In experiments on SnS2 (P-3m1), the band gap is 2.31 eV. When 2H-stannic sulfide is calculated with GW (G0W0 from PBE), the calculated band gap Eg is 2.28 eV.
When ordered Hf0.5Zr0.5Se3 [Pm] is calculated with DFT-LDA, the calculated band gap Eg is 0.23 eV.
When CaSb4 [P21/c] is calculated with HSEsol, the calculated band gap Eg is 0.86 eV.
We ran HSE06 hybrid DFT on Li2HgGeS2Se2 [Fmm2] (+2% biaxial strain in the (001) plane, other dimensions held) and found that its calculated band gap Eg is 2.00 eV.
We ran r2SCAN meta-GGA on AsTe2 [P-3m1] and found that its calculated band gap Eg is 0.00 eV.
When NaTaF3 [Imma] is calculated with GGA-PBEsol (remark: doubtful: the cells may be in different spin or electronic states, so their differences needn't come from the stated change), the calculated band gap Eg is 0.00 eV.
When NbVPt6 [P4/mmm] is calculated with r2SCAN+SOC, the calculated band gap Eg is 0.00 eV.
When Mg6SnAl [P4/mmm] is calculated with HSEsol, the calculated band gap Eg is 0.00 eV.
When MgHg3S4 [R3m] (+1.6% biaxial strain in the (0001) plane) is calculated with HSE06 hybrid DFT, the calculated band gap Eg is 0.91 eV.
We ran GGA-PBEsol on Sc2Se2Te [Immm] (+1% biaxial strain in the (001) plane) and found that its calculated band gap Eg is 0.47 eV.
When C6H4BrNO [P21] is calculated with B3LYP, the calculated band gap Eg is 2.86 eV.
When MnV2O2F8 [C2/m] (at 1 GPa) is calculated with r2SCANh, the calculated band gap Eg is 1.60 eV.
When In5Ga3Se7S [P3m1] is calculated with TASK, the calculated band gap Eg is 1.57 eV.
We ran r2SCAN-L on Ta3HfO8 [Pmmm] and found that its calculated band gap Eg is 0.00 eV.
We ran HSE06 hybrid DFT on MgHg2S3 [Cm] (Cm order) and found that its calculated band gap Eg is 1.43 eV.
We ran HSE12s on Mo5Co3Ni2 [Cm] (at 10 GPa) and found that its calculated band gap Eg is 0.00 eV.